First-principles data

## AgCu (space group P4/nmm)
DFT-r2SCAN results
B0: 124 GPa

## V2SiO5 (space group I4_1/amd), -1.5% uniaxial strain along [001]
DFT-PBEsol results
V/N: 10.9 Å³/atom

## Mg2HgZn3Te6 (space group P3m1)
r2SCAN-L results
hole conductivity effective mass (directional harmonic mean): 0.286 m0

## V2AuC (space group R-3m)
DFT (LDA) results
remark: doubtful: it includes the strain energy of another functional's geometry
ΔEf: -0.43 eV atom⁻¹